DFT results

GW (G0W0@PBEsol) gives InAlO3 in R3c (-0.5% biaxial strain in the (10-10) plane) a calculated energy band gap of 3.9 eV.
r²SCAN+rVV10 gives CuAuRe2O8 in I-4 a calculated energy band gap of 0.9 eV.
LDA predicts that Ru2Ge in P63/mmc (under 4.5 GPa pressure) has a calculated energy band gap of 0.0 eV.
HSE06@PBE gives ordered In0.25Ga0.75Se in P3m1 a calculated energy band gap of 1.2 eV.